PBEsol predicts that Cs2IBr (Fm-3m) has a G_Hill of 6.90 GPa, a Hill-averaged Young's modulus of 17.75 GPa, an elastic modulus C11 of 26.91 GPa, an elastic modulus C12 of 7.42 GPa and an elastic modulus C44 of 5.45 GPa.

PET-OMat-S (machine-learned potential) gives Mn3ZnTe4 (P-43m) a G_Hill of 13.55 GPa, a Hill-averaged Young's modulus of 36.57 GPa, an elastic modulus C11 of 51.58 GPa, an elastic modulus C12 of 34.97 GPa, an elastic modulus C44 of 18.81 GPa and a Voigt-Reuss-Hill Poisson ratio ν_VRH of 0.349.

PET-OMAD-S (machine-learned potential) gives ordered In0.5Ga0.5As0.5Sb0.5 (Pmm2) a G_Hill of 24.64 GPa and a Hill-averaged Young's modulus of 63.47 GPa.

PET-OMat-S (machine-learned potential) predicts that AgCo7O8 (R-3m) (remark: doubtful: it relaxed to a cell whose proportions differ from the given one's by over 8%) has a G_Hill of 50.10 GPa, a Hill-averaged Young's modulus of 136.0 GPa, a Voigt-Reuss-Hill Poisson ratio ν_VRH of 0.357, a longitudinal sound velocity vl (polycrystalline) of 5.820 km/s, a vt (polycrystal) of 2.741 km/s and an elastic-constant Debye temperature TD of 425.0 K.

SevenNet-0+D3(BJ) (machine-learned potential) gives PbSrZr2O6 (Cmmm) a G_Hill of 80.04 GPa, a Hill-averaged Young's modulus of 204.8 GPa, a Voigt-Reuss-Hill Poisson ratio ν_VRH of 0.279, a longitudinal sound velocity vl (polycrystalline) of 6.258 km/s, a vt (polycrystal) of 3.464 km/s and an elastic-constant Debye temperature TD of 473.7 K.

MACE-MPA-0 (machine-learned potential) gives ordered Mg0.2Zn0.8O (Cm) a G_Hill of 42.94 GPa and a Hill-averaged Young's modulus of 115.8 GPa.

AM05 predicts that NaHg3 (Pm-3m) (remark: doubtful: the pseudopotential, basis or grid may have caused an error) has a G_Hill of 22.20 GPa, a Hill-averaged Young's modulus of 60.45 GPa, an elastic modulus C11 of 90.25 GPa, an elastic modulus C12 of 63.90 GPa and an elastic modulus C44 of 31.49 GPa.

LDA gives zinc-blende HfC (F-43m) a G_Hill of 22.85 GPa, a Hill-averaged Young's modulus of 65.66 GPa, an elastic modulus C11 of 180.3 GPa, an elastic modulus C12 of 170.0 GPa and an elastic modulus C44 of 53.92 GPa. Experiment gives HfC (Fm-3m) a shear modulus of 179 GPa (ceramic, 298 K, self-bonded sintered compact) and a Young's modulus of 464 GPa.